DFT results

A C atom (bonded to 3 H and N; C-N 1.46 Å; one of 4 alike) of intact adsorbed HfCp(NMe2)3 on Ru(0001) with one hcp-bound O atom per four top-layer Ru atoms (2×2 periodicity) (adsorbed at a surface density of 0.99 × 10¹⁴ per cm²) was studied in RPBE ΔSCF on r2SCAN+rVV10 geometries (remark: its lab check passed, but had no case like this), where its core-level C 1s binding energy (from the Fermi level, calibrated to one measured line) equals 285.27 eV. Within PBEsol ΔSCF on r2SCAN+rVV10 geometries, a C atom (bonded to H and 2 C, and to Ir of the surface; one of 5 alike) of intact adsorbed aniline on Ir(111) (clean surface) (adsorbed at a surface density of 0.98 × 10¹⁴ per cm²) (remark: its lab check passed, but had no case like this) is found to have a core-level C 1s binding energy (from the Fermi level, calibrated to one measured line) of 284.50 eV. A C atom (in C2H6AlO; bonded to 3 H and C) of the adsorbed product of the step O-AlEt2* + H2O → O-AlEt(OH)* + C2H6 (earlier: AlEt3 monomer binds at O-H and loses Et as C2H6) on hydroxyl-covered (0001) face of alpha-Al2O3 bearing 15.3 bridged OH groups per square nanometre (adsorbed at a surface density of 0.73 × 10¹⁴ per cm²) was studied in PBEsol ΔSCF on r2SCAN+rVV10 geometries (remark: its lab check passed, but had no case like this; the product may have lower forms), where its core-level C 1s binding energy (from the vacuum level of the adsorbate-free surface, calibrated to one measured line) equals 288.94 eV. A C atom (in C6H19HfN4; bonded to 2 H, N and C; one of 2 alike) of the adsorbed product of the step O-Hf(NEtMe)3* + N2H4 → O-Hf(NEtMe)2(NHNH2)* + HNEtMe (earlier: Hf(NEtMe)4 binds at O-H and loses NEtMe as HNEtMe) on α-cristobalite SiO2(101) slab with single (Q3) silanols at a coverage of 4.9 nm⁻² (adsorbed at a surface density of 0.61 × 10¹⁴ per cm²) was studied in r2SCAN ΔSCF on r2SCAN+rVV10 geometries (remark: its lab check passed, but had no case like this; the product may have lower forms), where its core-level C 1s binding energy (from the vacuum level of the adsorbate-free surface, calibrated to one measured line) equals 290.75 eV. Within r2SCAN ΔSCF on r2SCAN+rVV10 geometries, a C atom (in C3H9Si; bonded to 3 H and Si; one of 3 alike) of reacted SiMe3(OH) (split into C3H9Si (on Si) and OH (on Si)) on clean Si(100)-p(2×2) with buckled dimers (adsorbed at a surface density of 0.85 × 10¹⁴ per cm²) (remark: its lab check passed, but had no case like this; other products may be lower) is found to have a core-level C 1s binding energy (from the vacuum level of the adsorbate-free surface, calibrated to one measured line) of 289.04 eV. A C atom (bonded to H, O and 2 C) of intact adsorbed AlMe2(OiPr) on hydroxylated (-111) face of monoclinic-phase HfO2 bearing 2.3 terminal and 2.3 bridging OH groups per square nanometer (adsorbed at a surface density of 0.76 × 10¹⁴ per cm²) was studied in PBEsol ΔSCF on r2SCAN+rVV10 geometries (remark: its lab check passed, but had no case like this), where its core-level C 1s binding energy (from the vacuum level of the adsorbate-free surface, calibrated to one measured line) equals 291.06 eV. A C atom (bonded to 2 F, and to 2 Si of the surface) of intact adsorbed CF2 on bare NiSi(010), in the setting Pnma, whose b is the shortest axis (coverage 0.89 per nm²) was studied in r2SCAN ΔSCF on r2SCAN+rVV10 geometries (remark: its lab check passed, but had no case like this; the thin slab distorts; the surface is metastable, as it has a lower form; at best metastable, as a reacted form is lower; a bond of the surface opens), where its core-level C 1s binding energy (from the Fermi level, calibrated to one measured line) equals 286.94 eV. A C atom (in CH3O; bonded to 3 H and O) of reacted MeOH (split into CH3O (on Mo) and H (on Mo)) on Mo(110) (clean surface) (adsorbed at a surface density of 0.89 × 10¹⁴ per cm²) was studied in RPBE ΔSCF on r2SCAN+rVV10 geometries (remark: other products may be lower), where its core-level C 1s binding energy (from the Fermi level, calibrated to one measured line) equals 286.24 eV. Within RPBE ΔSCF on r2SCAN+rVV10 geometries, a C atom (bonded to 2 H and 2 C) of intact adsorbed CpH on pristine RuAl(110) (adsorbed at a surface density of 1.00 × 10¹⁴ per cm²) (remark: its lab check passed, but had no case like this) is found to have a core-level C 1s binding energy (from the Fermi level, calibrated to one measured line) of 284.40 eV. Within PBEsol ΔSCF on r2SCAN+rVV10 geometries, a C atom (bonded to H, O and C, and to N of the surface) of intact adsorbed butanal on amorphous Si3N4 surface with 4.3 NH2 and 4.3 NH groups per nm² (adsorbed at a surface density of 0.86 × 10¹⁴ per cm²) (remark: its lab check passed, but had no case like this; one small patch, and a learned potential made the glass; the surface is metastable, as it has a lower form; at best metastable, as a reacted form is lower) is found to have a core-level C 1s binding energy (from the vacuum level of the adsorbate-free surface, calibrated to one measured line) of 291.13 eV. Within r2SCAN ΔSCF on r2SCAN+rVV10 geometries, a C atom (bonded to H, C and 2 Co) of intact adsorbed dicobalt hexacarbonyl tert-butylacetylene on Rh(111) (clean surface) (adsorbed at a surface density of 1.01 × 10¹⁴ per cm²) (remark: its lab check passed, but had no case like this; at best metastable, as a reacted form is lower) is found to have a core-level C 1s binding energy (from the Fermi level, calibrated to one measured line) of 283.53 eV. A C atom (in CO; bonded to O, and to 3 Cu of the surface) of reacted tricarbonyl(1,3-cyclohexadiene)ruthenium (split into C8H8O2Ru (on Cu) and CO (on Cu)) on Cu(111) (clean surface) (adsorbed at a surface density of 1.14 × 10¹⁴ per cm²) was studied in r2SCAN ΔSCF on r2SCAN+rVV10 geometries (remark: its lab check passed, but had no case like this; other products may be lower), where its core-level C 1s binding energy (from the Fermi level, calibrated to one measured line) equals 285.63 eV. Within HSE06 ΔSCF on r2SCAN+rVV10 geometries, a C atom (bonded to 2 H, N and C) of gaseous ethyldimethylamine (NEtMe2) (single molecule in vacuum) is found to have a core-level C 1s binding energy (from the vacuum level, calibrated to one measured line) of 291.24 eV and a core-level C 1s binding-energy shift (relative to C bonded to 4 H in gaseous CH4) of 0.40 eV. Within r2SCAN ΔSCF on r2SCAN+rVV10 geometries, a C atom (bonded to 2 H, N and C; one of 4 alike) of intact adsorbed SiH2(NEt2)2 on clean C54-TiSi2(001) slab (adsorbed at a surface density of 0.64 × 10¹⁴ per cm²) (remark: its lab check passed, but had no case like this; the thin slab distorts; the surface is metastable, as it has a lower form; partly dissociated, with a bond stretched by over 18%) is found to have a core-level C 1s binding energy (from the Fermi level, calibrated to one measured line) of 285.60 eV. A C atom (in C2H5; bonded to 2 H and C, and to 3 Co of the surface) of reacted AlEt3 (split into C4H10Al (on Co) and C2H5 (on Co)) on Co(0001) (clean surface) (adsorbed at a surface density of 1.19 × 10¹⁴ per cm²) was studied in r2SCAN ΔSCF on r2SCAN+rVV10 geometries (remark: its lab check passed, but had no case like this; other products may be lower), where its core-level C 1s binding energy (from the Fermi level, calibrated to one measured line) equals 284.09 eV. A C atom (in C3H5O2; bonded to 3 H and C) of reacted EtCOOH (split into C3H5O2 (on Ti) and H (on Ti)) on bare TiN(100) (coverage 0.86 per nm²) was studied in PBEsol ΔSCF on r2SCAN+rVV10 geometries (remark: its lab check passed, but had no case like this; other products may be lower; the hole is probably overscreened in this small cell; a charge-transfer final state, so the main line may lie higher), where its core-level C 1s binding energy (from the Fermi level, calibrated to one measured line) equals 286.06 eV. Within r2SCAN ΔSCF on r2SCAN+rVV10 geometries, a C atom (in C2H6N; bonded to 3 H and N; one of 2 alike) of the adsorbed product of the step Ti(NMe2)4 → Ti(NMe2)3* + NMe2* on W(110) (clean surface) (adsorbed at a surface density of 0.88 × 10¹⁴ per cm²) (remark: its lab check passed, but had no case like this; the product may have lower forms) is found to have a core-level C 1s binding energy (from the Fermi level, calibrated to one measured line) of 285.33 eV. Within r2SCAN ΔSCF on r2SCAN+rVV10 geometries, a C atom (bonded to 3 H and N; one of 10 alike) of gaseous pentakis(dimethylamido)tantalum (Ta(NMe2)5) (single molecule in vacuum) (remark: its lab check passed, but lacked some of these elements) is found to have a core-level C 1s binding energy (from the vacuum level, calibrated to one measured line) of 290.64 eV, a core-level C 1s binding-energy shift (relative to C bonded to 4 H in gaseous CH4) of -0.20 eV, an initial-state part of the C 1s shift (relative to C bonded to 4 H in gaseous CH4) of 0.83 eV and a final-state (screening) part of the C 1s shift (relative to C bonded to 4 H in gaseous CH4) of -1.03 eV. Within r2SCAN ΔSCF on r2SCAN+rVV10 geometries, a C atom (bonded to 3 H and C; one of 3 alike) of gaseous triethoxoantimony (Sb(OEt)3) (single molecule in vacuum) (remark: its lab check passed, but lacked some of these elements) is found to have a core-level C 1s binding energy (from the vacuum level, calibrated to one measured line) of 290.44 eV, a core-level C 1s binding-energy shift (relative to C bonded to 4 H in gaseous CH4) of -0.40 eV, an initial-state part of the C 1s shift (relative to C bonded to 4 H in gaseous CH4) of 0.24 eV and a final-state (screening) part of the C 1s shift (relative to C bonded to 4 H in gaseous CH4) of -0.64 eV. Within RPBE ΔSCF on r2SCAN+rVV10 geometries, a C atom (bonded to 3 C and Mn) of gaseous tricarbonyl(methylcyclopentadienyl)manganese (Mn(MeCp)(CO)3) (single molecule in vacuum) (remark: its lab check passed, but lacked some of these elements) is found to have a core-level C 1s binding energy (from the vacuum level, calibrated to one measured line) of 291.18 eV and a core-level C 1s binding-energy shift (relative to C bonded to 4 H in gaseous CH4) of 0.34 eV. A C atom (bonded to H and 2 C; one of 3 alike) of gaseous tris(acetylacetonato)gallium (Ga(acac)3) (single molecule in vacuum) was studied in HSE06 ΔSCF on r2SCAN+rVV10 geometries (remark: its lab check passed, but lacked some of these elements), where its core-level C 1s binding energy (from the vacuum level, calibrated to one measured line) equals 289.36 eV and its core-level C 1s binding-energy shift (relative to C bonded to 4 H in gaseous CH4) equals -1.48 eV. A C atom (bonded to 3 H and C; one of 4 alike) of gaseous tetrakis(ethylmethylamido)tin (Sn(NEtMe)4) (isolated molecule) was studied in RPBE ΔSCF on r2SCAN+rVV10 geometries, where its core-level C 1s binding energy (from the vacuum level, calibrated to one measured line) equals 290.01 eV and its core-level C 1s binding-energy shift (relative to C bonded to 4 H in gaseous CH4) equals -0.83 eV.